Calculated properties

crystal, space group, system, theory, remark, result
"thermal ALD of ZrAl3 on Al-terminated D023-ZrAl3(110) from ZrCpCl3, then AlH3(N(CH3)3)", -, "doses: 10 Pa for 2 s then 100 Pa for 10 s, with 5 s purges", a mean-field microkinetic model on optB88-vdW//rev-vdW-DF2 (worse than guessing on published processes), "this model missed its lab check; the model has no sink for the precursor's carbon, so any that stays limits growth; the cycles deposit an excess of the co-reactant's metal, with solid Al4C3 favoured; the co-reactant alone keeps depositing its own metal", net Al growth per cycle (200 °C) 99000 atoms/nm²; net Zr growth per cycle (200 °C) 0.00 atoms/nm²
monoclinic HfO2, P21/c, "interstitial F, charge -1", HSE, -, distance from F to O (the 5th nearest O) 2.45 Å; stretching force constant between F and O (the 5th nearest O) 3.9 eV/Å²
tungsten mononitride, Pm-3m, Sn dopant on a W site, RPBE on r2SCAN geometries, not checked against measurements, solution energy (against bulk Sn and bulk W) 4.15 eV
cyclo[C(O)CCH2CHCHCHCHCH](ads) + O(ads) → cyclo[C(O)CCH2CHCHCCHCH](ads) + OH(ads) on Rh(100), -, -, harmonic transition-state theory on r2SCAN+rVV10//rev-vdW-DF2, "the same calculation in rev-vdW-DF2 missed its lab check on barriers; a lower path, on which other bonds change too, may exist", "log10 of the forward rate constant in s⁻¹ (200 °C, per site at unit coverages) -1.4; log10 of the forward rate constant in s⁻¹ (300 °C, per site at unit coverages) 1.1; log10 of the forward rate constant in s⁻¹ (400 °C, per site at unit coverages) 2.8; log10 of the backward rate constant in s⁻¹ (300 °C, per site at unit coverages) -0.6"
NiCl2(10-14) with one added NiCl2 unit, -, "reaction Ni* + 2 Cl* + H(Me2amd)(g) → NiCl(Me2amd)(g) + HCl(g) (Me2amd = N,N'-dimethylacetamidinate) at the added Ni atom (originally bonded to 4 Cl), 1.44 nm² cell", ωB97M-V//r2SCAN+rVV10, r2SCAN+rVV10 missed its lab check on which materials etch, overall reaction energy per atom removed 1.60 eV
loss of the last ligand from Al(N(CH3)3)* to form Al* and N(CH3)3* on Pt(111), -, -, r2SCAN+rVV10//rev-vdW-DF2, this method puts whole depositions too far uphill, reaction energy (each species adsorbed separately) 0.63 eV
4H-silicon carbide, -, "pair made of a C-on-Si antisite and a S dopant on a C site, 4H polytype, charge +1, spin 1/2, on the hexagonal site of C and the quasi-cubic site of Si, about Cs symmetry, nucleus: Si with 4 C at 1.87 to 1.95 Å, 3.06 Å from the atom with the most spin, mean of 2 alike", r2SCAN on HSE06 geometries, the isotropic part lacks core polarization, isotropic ²⁹Si hyperfine coupling a -21.0 MHz; axial ²⁹Si hyperfine coupling b (A∥ = a + 2b) -1.88 MHz
a-InGaO (In:Ga = 1:2), -, "O atom (bonded to 3 In and 1 Ga; 3.73 Å from the defect) at an O vacancy (charge +2; the missing O was bonded to 2 In and 2 Ga; nearest metals In at 2.0 Å, Ga at 2.3 Å, Ga at 2.4 Å, In at 2.5 Å and In at 3.5 Å)", r²SCAN, "such values missed their lab check; a learned potential made the glass; the sign means little, as η is near 1", quadrupole coupling C_Q of ¹⁷O -2.04 MHz; field-gradient asymmetry η 0.99